Calculated properties

cubic NaReO₄ in F4̄3m, cubic | PBE | formation energy -1.87 eV/atom; vs measured: NaReO4 (I41/a): formation enthalpy -249.4 kcal/mol, or -1.803 eV/atom (298 K)
monoclinic PbZr₂O₆ in P2₁/c, monoclinic | r2SCAN | formation energy -2.77 eV/atom
cubic Cs₂LiBiBr₆ in Fm3̄m, cubic | HSEsol | formation energy -1.48 eV/atom
orthorhombic VNiB₃ in Cmcm, orthorhombic | r2SCAN | formation energy -0.57 eV/atom
spinel MnV₂O₄ | PBE | formation energy -2.02 eV/atom
trigonal Mn₂TiBr₆ in P3̄1m, trigonal | r2SCAN+U+rVV10 | formation energy -1.33 eV/atom
tetragonal WOsIr₃Cu₅ in P4/mmm, tetragonal, ISPIN = 1 | PBE | formation energy -0.07 eV/atom
YZrO2N in Pnma | r2SCAN | formation energy -3.03 eV/atom
hexagonal ScPdAs in P6̄2m, hexagonal | r2SCAN | formation energy -1.20 eV/atom
orthorhombic Si₂(CN₂)N₂ in Aea2, orthorhombic | r2SCAN | formation energy -0.77 eV/atom
monoclinic (SBr₂)(POBr₃) in P2₁/m, monoclinic | r2SCAN+D4 | formation energy -0.48 eV/atom
hexagonal HfNbI₆ in P6̄2m, hexagonal, ISPIN = 1 | r2SCAN+D4 | formation energy -0.80 eV/atom
La2CoFeO6 in R-3 | r2SCAN+rVV10 | formation energy -2.76 eV/atom
α-ZrNBr | PBE | formation energy -1.64 eV/atom
rock salt CsBr | PBE | formation energy -1.81 eV/atom; vs measured: CsBr (Pm-3m): formation enthalpy -395 kJ/mol (298 K)
cubic LiRuZnSn in F4̄3m, cubic | r2SCAN | formation energy -0.20 eV/atom
MnCu2Zn in Fm-3m | r2SCAN | formation energy -0.08 eV/atom
orthorhombic TlFe₂F₇ in Ima2, orthorhombic | r2SCAN+U | formation energy -2.52 eV/atom
tetragonal Li₃WO₃F₃ in I4/mmm, tetragonal | r2SCAN+rVV10 | formation energy -2.80 eV/atom
KGdS2 in R-3m | r2SCAN | formation energy -2.15 eV/atom
tetragonal Li₂ZrWN₄ in I4̄, tetragonal | r2SCAN | formation energy -1.05 eV/atom
cubic MgMnIrSn in F4̄3m, cubic | r2SCAN | formation energy -0.26 eV/atom
orthorhombic Re₂Rh in Cmcm, orthorhombic | r2SCAN | formation energy -0.15 eV/atom
rhombohedral LaHBr in R3̄m, rhombohedral | vdW-DF3-opt2 | formation energy -1.30 eV/atom
orthorhombic CuNi₂O₃ in Cmcm, orthorhombic | r2SCAN | formation energy -1.01 eV/atom
trigonal CaAl₂Si₂ in P3̄m1, trigonal | r2SCAN+rVV10 | formation energy -0.36 eV/atom
trigonal HgTlSi₅As₃ in P3m1, trigonal | r2SCAN+rVV10 | formation energy 0.02 eV/atom
orthorhombic perovskite LaScO₃ | r2SCAN+U | formation energy -3.92 eV/atom
monoclinic B₂O₃ in C2, monoclinic | r2SCAN | formation energy -2.51 eV/atom; vs measured: B2O3 (α (hexagonal), P3121): formation enthalpy -1272.8 kJ/mol (single crystal)
trigonal Cu₃MnO₆ in P3̄m1, trigonal | r2SCAN+U | formation energy -0.97 eV/atom
Ba2FeNbO6 in Fm-3m | r2SCAN | formation energy -2.85 eV/atom
Na5Cu4O9 in C2/m | r2SCAN | formation energy -1.12 eV/atom